DFT results

a-InGaZnO4, Zn atom (bonded to 4 O at 1.90 to 2.19 Å), defect-free, quenched sample 2 by r2SCAN with semicore states (remark: such values missed their lab check; a learned potential made the glass) => C_Q(⁶⁷Zn) -33.5 MHz